{"formula": "a parallel bilayer of PtSe2 on HfSe2 with its upper layer shifted 7/12 of the cell's long diagonal from AbC CaB stacking", "case": "sites lettered from the bottom, anions in capitals, strained to a common lattice, AbC AbC is at 1/3", "xc": "r²SCAN+rVV10", "remark": "not checked against measurements", "stacking energy relative to AbC AbC [meV per unit cell]": 24.66, "d_int (distance between the layers' facing atomic planes) [Å]": 3.239, "electrostatic potential difference (vacuum above minus vacuum below) [mV]": -24.9}